Computed values

formula  system  method  remark  result
low-density a-InGaZnO4 model with ρ = 5.53 g·cm⁻³  Zn atom (bonded to 4 O; 3.40 Å from the defect) at an O vacancy holding one H (charge -1; as H on metal; the missing O was bonded to 2 In, 1 Ga and 1 Zn; nearest metals Zn at 1.6 Å, In at 2.0 Å, In at 2.7 Å, Ga at 3.3 Å and Zn at 3.4 Å)  LAK on r2SCAN geometries  such values missed their lab check; a learned potential made the glass; metals trap two of the electrons, and in HSE06 such forms are almost never as stable as charge +1; includes a lasting rearrangement of the glass  quadrupole coupling C_Q of ⁶⁷Zn 10.9 MHz
amorphous In-Zn oxide (In:Zn = 1:3)  Zn atom (bonded to 3 O and 1 H; to 4 O without the defect; 1.66 Å from the defect) at an O vacancy holding one H (charge +1; as H on metal; the missing O was bonded to 1 In and 3 Zn; nearest metals Zn at 1.7 Å, In at 2.1 Å, Zn at 2.2 Å, Zn at 2.5 Å and Zn at 3.1 Å)  LAK on r2SCAN geometries  such values missed their lab check; a learned potential made the glass  quadrupole coupling C_Q of ⁶⁷Zn 15.0 MHz
amorphous In-Ga-Zn oxide (In:Ga:Zn = 1:3:2)  Zn atom (bonded to 4 O at 1.90 to 2.04 Å), defect-free, quenched sample 7  r2SCAN meta-GGA  such values missed their lab check; a learned potential made the glass  quadrupole coupling C_Q of ⁶⁷Zn 23.6 MHz; field-gradient asymmetry η 0.66
amorphous Ga-Zn-O with Ga:Zn = 1:2  Zn atom (bonded to 4 O; 3.98 Å from the defect) at interstitial H (charge -1; as a hydroxyl; nearest metals Ga at 2.3 Å, Zn at 2.4 Å, Ga at 2.7 Å, Ga at 2.8 Å and Zn at 2.9 Å)  HSE06 on r2SCAN geometries  such values missed their lab check; a learned potential made the glass; metals trap two of the electrons, and in HSE06 such forms are almost never as stable as charge +1  quadrupole coupling C_Q of ⁶⁷Zn 16.3 MHz